1. magnesium vanadium oxide MgVO3 [Cmcm]: r2SCAN ΔHf -2.71 eV per atom
2. beryllium iron chromium oxide BeFeCrO4 [Pnma]: r2SCAN ΔHf -2.28 eV per atom
3. AgCo2SeCl3 [P2221]: r2SCAN ΔHf -0.67 eV per atom
4. orthorhombic perovskite LaGaO3: HSE06 ΔHf -2.80 eV per atom
5. scandium platinum germanide ScPtGe [P63/mmc]: r2SCAN ΔHf -1.09 eV per atom
6. thallium aluminum fluoride Tl2AlF5 [P4/mmm]: r2SCAN ΔHf -2.88 eV per atom
7. Cs2PtS2 [Immm]: r²SCAN+rVV10 ΔHf -1.12 eV per atom
8. CaMg3SiN4 [I41/a]: r2SCAN ΔHf -1.20 eV per atom